[r²SCAN] LiO8Ti4Zn (space group F-43m, cubic): formation enthalpy = -2.91 eV per atom